Calculated properties

At the transition-state theory on HSE06-D3(BJ)//r2SCAN+rVV10 with a CCSD(T) cluster correction level, the etch step (*O)SiF3 + CHF3(g) → *OCHF2 + SiF4(g) (CHF3 breaking the last Si-O back bond; once the site has reacted with 2 HF) on F/α-cristobalite SiO2(101) at a coverage of 4.9 nm⁻² (periodic slab with a lateral area of 1.63 nm²) (remark: r2SCAN+rVV10 missed its lab check on barriers) shows a decadic logarithm of the barrier-crossing frequency per vacant site in s⁻¹ from the gas at 1 Torr and 25 °C of -45.1, a decadic logarithm of the barrier-crossing frequency per vacant site in s⁻¹ from the gas at 1 Torr and 250 °C of -25.4, a decadic logarithm of the barrier-crossing frequency per vacant site in s⁻¹ from the gas at 1 Torr and 600 °C of -14.7, a log₁₀[k(25 °C)/s⁻¹] for reaction from the adsorbed complex of -36.5 and a log₁₀[k(250 °C)/s⁻¹] for reaction from the adsorbed complex of -16.1.
According to transition-state theory on RPBE//r2SCAN+rVV10, the etch step (*N)3Si(NH2) + H2O(g) → (*N)2Si(NH2)(OH) + *NH (H2O breaking the Si-N back bond) on a-Si3N4 surface model with 4.3 NH2 sites and 4.3 NH sites per nm² (reacting Si initially has N nearest neighbors at 1.73, 1.73, 1.79 and 1.79 Å and loses its bond to the one at 1.79 Å, 1.16 nm² cell) (remark: r2SCAN+rVV10 missed its lab check on barriers; its edge-sharing tetrahedra may be unusually reactive; one patch of a glass that a learned potential made; one site of one small amorphous model; the surface is metastable, as it has a lower form) has a decadic logarithm of the barrier-crossing frequency per vacant site in s⁻¹ from the gas at 1 Torr and 25 °C of -12.8, a decadic logarithm of the barrier-crossing frequency per vacant site in s⁻¹ from the gas at 1 Torr and 250 °C of -6.8, a decadic logarithm of the barrier-crossing frequency per vacant site in s⁻¹ from the gas at 1 Torr and 600 °C of -3.5 and a log₁₀[k(25 °C)/s⁻¹] for reaction from the adsorbed complex of -4.5.
At the transition-state theory on r2SCAN+rVV10 level, the reaction Si2H6(g) → SiH3* + SiH3* (dissociative adsorption; the two halves go to the two atoms of one dimer) at whichever two nearby dimer atoms give the lowest path (bare Si and bare Si) on clean Si(001)-2x1 with its in-plane lattice constant changed by +1.5% (2.44 nm² slab cell) (remark: this method missed its lab check on barriers; a lower path may exist) shows a log10 of the number of barrier crossings per second per free site from the gas at 1 Torr, 400 °C of 1.2, a log10 of the number of barrier crossings per second per free site from the gas at 1 Torr, 600 °C of 1.4, a log10 of the number of barrier crossings per second per free site from the gas at 1 Torr, 800 °C of 1.6, a log10 of the number of barrier crossings per second per free site from the gas at 1 Torr, 1000 °C of 1.7, a lg(k/s⁻¹), adsorbed state → TS, at 400 °C of 8.3 and a lg(k/s⁻¹), adsorbed state → TS, at 600 °C of 9.3.
At the transition-state theory on RPBE//r2SCAN+rVV10 level, the ligand transfer O* + SOCl2 → O-SOCl* + Cl*, which hands Cl to a top W atom (originally bonded to 5 O) on bare monoclinic WO3(001) (1.08 nm² cell) (remark: not checked against measurements) shows a common logarithm of the reaction frequency per free site in s⁻¹ at 150 °C, gas supplied at 1 Torr of -16.2, a common logarithm of the reaction frequency per free site in s⁻¹ at 250 °C, gas supplied at 1 Torr of -13.1 and a common logarithm of the reaction frequency per free site in s⁻¹ at 350 °C, gas supplied at 1 Torr of -10.9.
According to transition-state theory on RPBE//r2SCAN+rVV10, the reaction SiH2Cl2(g) → SiHCl2* + H* (dissociative adsorption; SiHCl2 goes to the Ge atom and H to the Si atom) at the two atoms of one dimer (bare Si and bare Ge) on Si0.75Ge0.25 (001) 2x1, clean, fully strained to Si, in-plane strain −1.0% (2.36 nm² slab cell) (remark: r2SCAN+rVV10 missed its lab check on barriers; one random arrangement of the alloy) has a log10 of the number of barrier crossings per second per free site from the gas at 1 Torr, 400 °C of -4.0, a log10 of the number of barrier crossings per second per free site from the gas at 1 Torr, 600 °C of -2.7, a log10 of the number of barrier crossings per second per free site from the gas at 1 Torr, 800 °C of -1.8 and a log10 of the number of barrier crossings per second per free site from the gas at 1 Torr, 1000 °C of -1.2.
At the transition-state theory on rev-vdW-DF2//r2SCAN+rVV10 level, the reaction Al(CH3)3(g) → Al(CH3)2* + CH3* (dissociative adsorption) at two atoms of one trimer (bare As and bare As) on (2×2) reconstruction of clean GaAs(111)B (1.66 nm² slab cell) (remark: r2SCAN+rVV10 missed its lab check on barriers) shows a log10 of the number of barrier crossings per second per free site from the gas at 1 Torr, 400 °C of -6.7, a log10 of the number of barrier crossings per second per free site from the gas at 1 Torr, 550 °C of -5.4, a log10 of the number of barrier crossings per second per free site from the gas at 1 Torr, 700 °C of -4.4, a lg(k/s⁻¹), adsorbed state → TS, at 400 °C of 1.6, a lg(k/s⁻¹), adsorbed state → TS, at 550 °C of 3.5 and a lg(k/s⁻¹), adsorbed state → TS, at 700 °C of 4.9.
According to transition-state theory on RPBE//r2SCAN+rVV10, the etch step (*Ge)2GeF2 + HF(g) → (*Ge)GeF3 + *GeH (HF breaking the Ge-Ge back bond; once the site has reacted with 1 F2) on Si0.5Ge0.5(100) 2×1 with a single F bonded to each dimer atom (lateral cell area of 1.22 nm²) (remark: r2SCAN+rVV10 missed its lab check on barriers; one random arrangement of the alloy) has a common logarithm of the reaction frequency per free site in s⁻¹ at 25 °C, gas supplied at 1 Torr of -22.8, a common logarithm of the reaction frequency per free site in s⁻¹ at 250 °C, gas supplied at 1 Torr of -11.7 and a common logarithm of the reaction frequency per free site in s⁻¹ at 600 °C, gas supplied at 1 Torr of -5.8.
According to transition-state theory on HSE06-D3(BJ)//r2SCAN+rVV10, the reaction (O)2AlMe* + H2O → (O)2Al(OH)* + CH4 (co-reactant's ligand exchange; following O-H* + AlMe3 → O-AlMe2* + CH4 and then O-H* + O-AlMe2* → (O)2AlMe* + CH4; the grafted Al is bonded to one Al, two O and one OH of the surface) on hydroxylated α-Al2O3(0001), with 15.3 bridging OH per nm² (1.37 nm² cell) (remark: r2SCAN+rVV10 missed its lab check on barriers; a higher saddle may lie on the way) has a log10 of the number of barrier crossings per second per free site from the gas at 1 Torr, 100 °C of -5.9, a log10 of the number of barrier crossings per second per free site from the gas at 1 Torr, 200 °C of -4.3, a log10 of the number of barrier crossings per second per free site from the gas at 1 Torr, 300 °C of -3.3, a log10 of the number of barrier crossings per second per free site from the gas at 1 Torr, 400 °C of -2.5, a lg(k/s⁻¹), adsorbed state → TS, at 100 °C of -3.8 and a lg(k/s⁻¹), adsorbed state → TS, at 200 °C of -0.5.
According to transition-state theory on HSE06-D3(BJ)//r2SCAN+rVV10 with a ωB97M-V cluster correction, the reaction Ge2H6(g) → GeH3* + GeH3* (dissociative adsorption; GeH3 goes to the Sn atom and GeH3 to the Ge atom) at the two atoms of one dimer (bare Ge and bare Sn) on otherwise hydrogen-covered germanium (001)-(2×1) surface (2.56 nm² slab cell) (remark: r2SCAN+rVV10 missed its lab check on barriers; a lower path may exist) has a log10 of the number of barrier crossings per second per free site from the gas at 1 Torr, 300 °C of -4.8, a log10 of the number of barrier crossings per second per free site from the gas at 1 Torr, 400 °C of -3.8, a log10 of the number of barrier crossings per second per free site from the gas at 1 Torr, 500 °C of -3.0, a lg(k/s⁻¹), adsorbed state → TS, at 300 °C of 0.9, a lg(k/s⁻¹), adsorbed state → TS, at 400 °C of 2.7 and a lg(k/s⁻¹), adsorbed state → TS, at 500 °C of 4.0.
According to transition-state theory on RPBE//r2SCAN+rVV10, the etch step SOCl2(g) → Cl (on 1 Mg) + SOCl (on 2 Mg and 1 O) (SOCl2 breaking its S-Cl bond) on bare (100) surface of MgO (periodic slab with a lateral area of 1.41 nm²) (remark: not checked against measurements; a lower path may exist) has a decadic logarithm of the barrier-crossing frequency per vacant site in s⁻¹ from the gas at 1 Torr and 25 °C of -15.1, a decadic logarithm of the barrier-crossing frequency per vacant site in s⁻¹ from the gas at 1 Torr and 250 °C of -8.5 and a decadic logarithm of the barrier-crossing frequency per vacant site in s⁻¹ from the gas at 1 Torr and 600 °C of -4.7.
At the transition-state theory on r2SCAN+rVV10 level, the etch step NF3(g) → F (on 1 Pt) + NF2 (on 1 Pt) (NF3 breaking its N-F bond) on bare Pt(111) (1.07 nm² cell) (remark: not checked against measurements; its electronic state is in doubt) shows a common logarithm of the reaction frequency per free site in s⁻¹ at 25 °C, gas supplied at 1 Torr of 2.5, a common logarithm of the reaction frequency per free site in s⁻¹ at 250 °C, gas supplied at 1 Torr of 2.2, a common logarithm of the reaction frequency per free site in s⁻¹ at 600 °C, gas supplied at 1 Torr of 2.3, a log10 of the rate coefficient in s⁻¹ for crossing the activation barrier from the adsorbed state, 25 °C of 8.3, a log10 of the rate coefficient in s⁻¹ for crossing the activation barrier from the adsorbed state, 250 °C of 10.0 and a log10 of the rate coefficient in s⁻¹ for crossing the activation barrier from the adsorbed state, 600 °C of 11.0.
At the transition-state theory on ωB97M-V//r2SCAN+rVV10 level, the reaction H2(g) + Br* → H* + HBr(g) (exchange with a surface group; the two bonds swap partners) at a surface Ge atom on Ge(001)-(2×1)-Br surface (2.56 nm² slab cell) (remark: not checked against measurements) shows a log10 of the number of barrier crossings per second per free site from the gas at 1 Torr, 300 °C of -12.5, a log10 of the number of barrier crossings per second per free site from the gas at 1 Torr, 400 °C of -10.0 and a log10 of the number of barrier crossings per second per free site from the gas at 1 Torr, 500 °C of -8.2.